First-principles data

Q: What does HSE12s+SOC give for Hf3Zr3PtCu [R3]?
A: The density of electronic states g(E) within roughly 0.2 eV on either side of the Fermi level is 0.796 states/eV per atom.

Task: estimate the AM05 result for HgZn5S5Se [P3m1] (uniaxial strain ε = -1.6% along [0001]).
Answer: strong optical absorption onset E_onset at 10 μm⁻¹ 3.007 eV, R(589 nm) 22.91 %, 589 nm refractive index 2.818, imaginary part of the refractive index at 589 nm 0.211, 193 nm refractive index 2.475 and imaginary part of the refractive index at 193 nm 1.833